Task: estimate the r²SCAN+rVV10 result for the reaction O-H* + Ru(EtCp)(dmpd) → O-Ru(EtCp)* + Hdmpd (Ru(EtCp)(dmpd) = (2,4-dimethylpentadienyl)(ethylcyclopentadienyl)ruthenium) on amorphous TiO2 with 4.1 OH per nm² (1.46 nm² cell) (remark: one patch of a glass that a learned potential made).
Answer: length of the new Ru-O bond in the product 1.98 Å

Task: estimate the r²SCAN+rVV10 result for the reaction O-H* + Ru(EtCp)(NC4H4) → O-Ru(EtCp)* + pyrrole (Ru(EtCp)(NC4H4) = (ethylcyclopentadienyl)(pyrrolyl)ruthenium) on a-SiO2 slab with 4.1 surface OH per nm² (1.45 nm² cell) (remark: one patch of a glass that a learned potential made; the slab has a lower form).
Answer: length of the new Ru-O bond in the product 1.99 Å